Calculated properties

H$_{2}$SSn$_{2}$ (C2/m)
functional: rev-vdW-DF2
average distance from the S site to its 3 nearest neighbors: 2.712 Å

HfZr2VN4 (P4mm), -1% biaxial strain in the (001) plane
functional: MACE-MPA-0 (machine-learned potential)
cell volume per atom: 11.3 Å³ per atom

Zn4SnSiO8 (I-4), -1% biaxial strain in the (110) plane
functional: DFT (PBEsol)
remark: without LO-TO splitting
maximum zone-center phonon frequency (no LO-TO splitting): 857 cm-1

BiS$_{3}$Sb, sheet, constrained to the BiSbSe$_{3}$ lattice
functional: r2SCAN meta-GGA
remark: doubtful
ionization potential: 6.41 eV

Ga$_{2}$InO$_{6}$Sc (P$\bar{3}$m1)
functional: DFT (PBEsol)
static dielectric constant ε$_{0}$: 18.0

B$_{4}$C$_{4}$CdMg (P2/m)
functional: SevenNet-0 (machine-learned potential)
bulk elastic modulus: 149 GPa

Al$_{2}$As$_{5}$Ga$_{2}$In (I$\bar{4}$m2), biaxial ε$_{∥}$ = +1%, (001) plane
functional: r2SCAN+D3(BJ)
directionally averaged hole effective mass (harmonic mean): 0.169 m₀

HfO$_{8}$TiZr$_{2}$ (Pm), +2.4% strain applied along the [100] axis
functional: DFT (PBEsol)
lattice parameter a: 6.498 Å
lattice constant b: 3.954 Å
unit-cell edge length c: 9.234 Å
density ρ: 3.758 g/cm³
mean nearest-neighbour distance: 1.937 Å
shortest bond length from Zr to its first coordination sphere: 1.945 Å